According to PBEsol on HSE06 geometries, ruthenium replacing zirconium in monoclinic ZrO₂ (P2₁/c) (charge -3, spin 1/2, about C1 symmetry, nucleus: Zr with 7 O at 2.01 to 2.30 Å and 1 Ru at 2.79 Å, 2.79 Å from the atom with the most spin) (remark: this charge is never the stable one) has a net spin on the atom (in its Voronoi cell) of -0.018 electrons.
According to r2SCAN, VN (Fm3̄m) (fully relaxed (111)[112̄] shear deformation) (remark: in r2SCAN the structure is unstable, or nearly so, even before it's strained) has a strain energy (at 42% shear strain) of 587.5 meV/atom, a strain energy (at 45.5% shear strain) of 676.2 meV/atom, a strain energy (at 49% shear strain) of 769.5 meV/atom, a strain energy (at 52.5% shear strain) of 864.2 meV/atom, a strain energy (at 56% shear strain) of 962.3 meV/atom and a strain energy (at 59.5% shear strain) of 1062.2 meV/atom.
According to HSE06 on r2SCAN geometries, brittle cleavage along a (101̄0) sheet of Sc solutes occupying Ga lattice sites in GaN (P6₃mc) (WZ phase, Sc coverage of the plane 1.51 nm⁻² = 1 per 4 primitive surface cells, cell charge q = 0, interlayer distance at the cut 1.84 Å, both surfaces Ga–N terminated) (remark: not checked against measurements) has a change in the relaxed work of separation per Sc atom (its segregation energy from the crystal to the new surface, negative if it embrittles) of -0.43 eV, a relative change in the relaxed work of separation (from the pure crystal's) of -2.9 % and a relaxed work of separation (both faces together) of 3.48 J/m².
According to HSE06, rhodium replacing yttrium in YAl₃N₄ (Cm) (ordered alloy, chemical potentials referenced to the elemental phases) (remark: a hybrid suits this metal reservoir poorly; not checked against measurements) has a formation energy with Fermi level at valence band top (charge -2) of 10.27 eV.
According to HSE06, a Ga dangling bond (backed by three N) with added OH near the interface of SiO2 on the polar faces of GaN (0.6 Å into the GaN from interface 1, the Ga face, (0001), of GaN against SiO2) (remark: one site in one model; the site was built around H, so may be tight; a lower structure may be missing; the passivant also bonds to other atoms; not checked against measurements) has a binding energy (positive if bound) relative to a free OH radical (charge +1 before and after) of 1.57 eV, a binding energy (positive if bound) relative to a free OH radical (charge 0 before and after) of 4.52 eV, a binding energy (positive if bound) relative to a free OH radical (Fermi level at the VBM of GaN) of 1.59 eV, a binding energy (positive if bound) relative to a free OH radical (Fermi level at mid-gap of GaN) of 3.19 eV and a binding energy (positive if bound) relative to a free OH radical (Fermi level at the CBM of GaN) of 4.52 eV.
At the HSE06 level, Sc on Hf's site next to Zr on Hf's site in monoclinic HfO2 (P21/c) (charge +1, spin 1, about C1 symmetry, nucleus: O with 3 Hf at 2.04 to 2.20 Å, 4.03 Å from the atom with the most spin) shows a principal ¹⁷O hyperfine value (smallest in size) of -0.90 MHz, a principal ¹⁷O hyperfine value (middle in size) of -1.26 MHz, a principal ¹⁷O hyperfine value (largest in size) of -27.2 MHz and a core-polarization part of the isotropic ¹⁷O hyperfine coupling of 7.35 MHz.
According to r2SCAN+rVV10 on r2SCAN geometries, Ti_i in amorphous HfO₂ (energetically preferred site of each cell, arithmetic mean over cells) (remark: not checked against measurements; a learned potential made the glass; an electronic state is unsure; charge or spin leaves the guest in some cells) has a transition level above valence band (+2/+1) of 3.23 eV and a transition level above valence band (+1/0) of 3.71 eV.
According to HSE06, boron replacing niobium in B-Nb₂O₅ (remark: this charge state isn't settled) has a distance from the B atom to its nearest neighbour, O (charge +4) of 1.47 Å and a displacement of the B atom from the lattice site (charge +4) of 1.67 Å.
At the LAK on r2SCAN geometries level, an O atom (bonded to 4 In; 3.79 Å from the defect) at interstitial H (charge +1; as a hydroxyl; nearest metals In at 2.5 Å, In at 2.6 Å, In at 2.7 Å, In at 2.7 Å and Ga at 3.2 Å) in non-crystalline In-Ga oxide of metal composition In:Ga = 2:1 (remark: such values missed their lab check; a learned potential made the glass) shows a quadrupole coupling C_Q of ¹⁷O of 2.08 MHz.
According to r2SCAN, an In atom (with a share of the trapped electrons; neighbours O at 2.10, 2.14, 2.15 and 2.24 Å; nearest metal Zn at 2.85 Å; 4.5 Å from the defect) at interstitial H (charge -1; as a hydroxyl; nearest metals In at 2.6 Å, Zn at 2.6 Å, Zn at 2.6 Å, In at 2.7 Å and In at 2.8 Å) in amorphous In-Ga-Zn-O (In:Ga:Zn = 2:1:2) (remark: not checked against measurements; a learned potential made the glass; it may ionize in a larger cell; metals trap two of the electrons, and in HSE06 such forms are almost never as stable as charge +1; without the cell's charged background, about 0.2 eV higher per unit of positive charge; with the core hole its sign may differ) has an initial-state In 1s binding-energy shift (relative to its element's mean in the defect-free film) of -0.39 eV and an initial-state In 1s binding-energy shift (relative to the same atom without the defect) of -0.15 eV.
According to PBE0-D3(BJ)//ωB97X-D3(BJ), the gas-phase abstraction Rh(Me-amd)(CO)₂ + NH₂ → Rh(CH₃NC(CH₂)NCH₃)(CO)₂ + NH₃ (Me-amd: N,N'-dimethylacetamidinate) (remark: the same calculation in ωB97M-V missed its lab check on transition metals' reaction enthalpies) has a reaction enthalpy at 298 K of -47.2 kJ/mol.
At the HSE06 level, cadmium replacing aluminum in wurtzite AlN (charge +1, spin 1, about C1 symmetry, nucleus: Al with 4 N at 1.88 to 1.90 Å, 1.9 Å from the atom with the most spin, mean of 2 alike) shows a quadrupole coupling eQVzz/h of ²⁷Al of 4.60 MHz, a field-gradient asymmetry η of 0.03, a net spin on the atom (in its Voronoi cell) of -0.003 electrons, a net s spin on the atom (in its PAW sphere) of -0.002 electrons, a net p spin on the atom (in its PAW sphere) of -0.004 electrons and a net d spin on the atom (in its PAW sphere) of 0.003 electrons.